{"formula": "In2 O5 Zn2", "sg": "R3m", "xc": "MACE-MPA-0 (machine-learned potential)", "B_0 [GPa]": 134}
{"formula": "S1 Se7 Ta1 W3", "sg": "P3m1", "case": "point defect Ta_W⁰ (site 1 of 3), 36-atom cell, from the pure elements", "xc": "rev-vdW-DF2", "remark": "doubtful: it includes the strain energy of another functional's geometry", "E_form [eV]": -0.8}
{"formula": "Cd1 Sb2 Sr2", "sg": "Cmc2₁", "case": "(100) face, 7.1 Å film", "xc": "HSE06", "ionization potential (IP) [eV]": 4.2}
{"formula": "Fe2 O7 P2", "sg": "C2/m", "case": "(010) face, 8.0 Å film", "xc": "HLE16", "net spin moment [Bohr magnetons per atom]": 0.7}
{"formula": "O3 Pb1 Zr1", "sg": "P2₁/c", "xc": "MACE-MPA-0 (machine-learned potential)", "ΔH_f [eV per atom]": -2.6}
{"formula": "Ga2 In1 O6 Sc1", "sg": "Cm", "case": "point defect N_O (next to 3 Ga), 1 in 18", "xc": "r2SCAN+D3(BJ)-ATM", "total magnetic moment per cell [μB]": 1, "largest atomic spin magnetic moment [μB]": 0.732}
{"formula": "Ir4Rh", "sg": "I4/m", "case": "(110) surface, 4.3 Å film", "xc": "HSE06", "work function φ [eV]": 5.2}
{"formula": "Mg4SSe3", "sg": "Pmn21", "xc": "HSE06", "computed maximum bandgap in the neighbourhood of the Fermi energy [eV]": 3.820, "computed HOMO-LUMO gap [eV]": 3.820}
{"formula": "C1 Li1 O2", "sg": "P2₁/c", "case": "point defect V_O⁰ (site 1 of 2), 32-atom cell", "xc": "optB86b-vdW", "computed maximum bandgap in the neighbourhood of the Fermi energy [eV]": 2.491, "computed HOMO-LUMO gap [eV]": 1.378}
{"formula": "Pd1 Se1", "sg": "P4₂/mmc", "xc": "HISS", "N(E) within ~0.4 eV of E_F [states/eV per atom]": 0.023}
{"formula": "Al3 Hf1 Ni4", "sg": "P4/mmm", "case": "point defect Ga_Al (site 3 of 3), 1 in 12", "xc": "HSE06", "N(E) within ~0.4 eV of E_F [states/eV per atom]": 0.363}
{"formula": "ordered In₀.₆₂₅Ga₀.₃₇₅P₀.₇₅Sb₀.₂₅", "sg": "Fmm2", "case": "point defect Cuᵢ⁰, 32-atom cell", "xc": "GAM", "computed maximum bandgap in the neighbourhood of the Fermi energy [eV]": 0.588, "computed HOMO-LUMO gap [eV]": 0.000}
{"formula": "ordered Cd₀.₆Hg₀.₄Se₀.₆S₀.₄", "sg": "Cm", "xc": "Stillinger-Weber (force field)", "VRH shear modulus G [GPa]": 28.56, "Hill-averaged Young's modulus [GPa]": 73.47, "highest phonon frequency at q = 0 for the cell used in the calculation [1/cm]": 354.7, "enthalpy of mixing ΔH_mix from the Imm2 end members Cd₃Hg₂Se₅ and Cd₃Hg₂S₅ [meV atom⁻¹]": 2.244, "Poisson's ratio ν_H in the Hill approximation": 0.286, "longitudinal wave velocity of the polycrystalline aggregate [km/s]": 3.837}
{"formula": "SrSnTeO6", "sg": "P312", "xc": "r²SCAN", "ΔH_f [eV per atom]": -2.0}
{"formula": "Fe5Al6", "sg": "C2/m", "case": "Ni substituting for Fe (8-fold site), 1 in 15", "xc": "GGA-PBEsol", "a [Å]": 7.008, "cell length b [Å]": 11.94, "cell parameter along the c axis [Å]": 3.989, "mean dopant–neighbour distance over the 8 closest atoms [Å]": 2.454, "relative change in volume per atom [%]": -0.429}
{"formula": "Au1 Ba2 Mg1", "sg": "R3m", "case": "(112̄0) face, 19.0 Å film", "xc": "HISS", "N(E) within ~0.2 eV of E_F [states/eV per atom]": 0.760}
{"formula": "ordered Cd₀.₈Zn₀.₂S₀.₈Te₀.₂", "sg": "R3m", "case": "(112̄0) face, 4.1 Å film", "xc": "r2SCAN+D3(BJ)", "ionization potential (IP) [eV]": 6.1}
{"formula": "Ta4NiPt", "sg": "I422", "xc": "EAM (force field)", "VRH shear modulus G [GPa]": 52.01, "Hill-averaged Young's modulus [GPa]": 141.6, "enthalpy of mixing ΔH_mix from the I4/mcm end members Ta₂Ni and Ta₂Pt [meV atom⁻¹]": 1.437, "Poisson's ratio ν_H in the Hill approximation": 0.362, "longitudinal wave velocity of the polycrystalline aggregate [km/s]": 3.842, "transverse elastic wave velocity in the polycrystal [km/s]": 1.789}
{"formula": "Ca1 Ru4 Sn6", "sg": "I4̄2m", "case": "point defect Bi_Sn (site 1 of 2), 1 in 18", "xc": "GGA-PBEsol", "ΔE_sub [eV]": 0.3}
{"formula": "ordered BaAg₂Sb₀.₅As₁.₅", "sg": "P4̄m2", "case": "point defect V_Ba⁰, 30-atom cell", "xc": "GGA-PBEsol", "remark": "doubtful: the average over energy may be far from the value at the Fermi level itself, and can even change the other way", "N(E) within ~0.4 eV of E_F [states/eV per atom]": 0.379}
{"formula": "Ge1 Hg1 K2 Se4", "sg": "I4̄2m", "case": "point defect S_Se, 1 in 16", "xc": "PET-OMat-S (machine-learned potential)", "ΔE_sub [eV]": 0.0}
{"formula": "Sr6RhSb2", "case": "(10-10) film, about 8 Å thick (on the ordered crystal's own axes), with Na for the outermost Sr", "xc": "r²SCAN", "N(E) within ~0.2 eV of E_F [states/eV per atom]": 0.358}
{"formula": "C2 P2 Ti3 V1", "sg": "P3m1", "case": "point defect P_C⁰ (next to 3 Ti and 3 V), 32-atom cell, from the pure elements", "xc": "SCAN+rVV10", "remark": "doubtful: it includes the strain energy of another functional's geometry", "E_form [eV]": 0.3}
{"formula": "Al1 Cr8 Hf1 Ta2", "sg": "P3m1", "case": "point defect Zr_Ta (next to 12 Cr, 3 Hf and 1 Ta), 1 in 6", "xc": "PET-OMat-S (machine-learned potential)", "ΔE_sub [eV]": 0.3}
{"formula": "Si1 Ti1", "sg": "Cmcm", "case": "(010) face, 4.7 Å film", "xc": "vdW-DF2", "surface energy γ [J m-2]": 1.3}
{"formula": "NaLiY2F8", "sg": "Cmcm", "case": "neutral Li interstitial, 24-atom cell, from the pure elements", "xc": "HSE06", "remark": "doubtful: two programs disagree under PBEsol", "E_form [eV]": 1.5}
{"formula": "Se1 V2", "sg": "P4/nmm", "case": "2D sheet, 3 layers", "xc": "rVV10", "N(E) within ~0.2 eV of E_F [states/eV per atom]": 0.873}
{"formula": "F1 O4 Rb3", "sg": "I4/mmm", "xc": "SevenNet-l3i5 (machine-learned potential)", "VRH shear modulus G [GPa]": 10.77, "Hill-averaged Young's modulus [GPa]": 27.27, "C11 [GPa]": 36.94, "C12 [GPa]": 16.84, "C13 [GPa]": 8.21, "C33 [GPa]": 35.59}
{"formula": "Ag1 Au1 Ca1 In1", "sg": "F4̄3m", "case": "point defect Ag_In⁰, 32-atom cell", "xc": "r2SCAN+SOC", "N(E) within ~0.4 eV of E_F [states/eV per atom]": 0.363}
{"formula": "GaAl4N5", "sg": "Immm", "xc": "r²SCAN", "CBM effective mass [m_0]": 0.55}
{"formula": "Cs1 K1 Sn1 Zn1", "sg": "P2₁/m", "xc": "r²SCAN", "a [Å]": 6.559, "cell length b [Å]": 6.465, "cell parameter along the c axis [Å]": 7.887}
{"formula": "As1 Au1 Te4", "sg": "C2/m", "case": "(010) face, 4.2 Å film", "xc": "r²SCAN", "work function φ [eV]": 4.3}